First-principles data

Within vdW-DF-C09, the (100) surface of SrPd2InSn (P4/nmm) (9.3 Å film) is found to have a theoretical VBM–CBM gap of 0.00 eV.

Al₄GaN₃As₂ (#1) was studied in PBE0, where its theoretical VBM–CBM gap equals 2.56 eV.